Within DFT (PBEsol), the band of the bend of OH bonded to Si (mixed with the Si-O stretch of OH bonded to Si; motion of the slab's own bonds; the lower in wavenumber of 2 such; one mode per cell) at the reacting site after the step O-H* + Si(nPr)(OMe)3 → O-Si(OMe)3* + C3H8 on amorphous SiO2 with 4.1 OH per nm² (1.5 nm² cell) (remark: such values missed their lab check in r2SCAN+rVV10; one small patch, and a learned potential made the glass; the product may have lower forms) is found to have a harmonic frequency of 1071 cm⁻¹.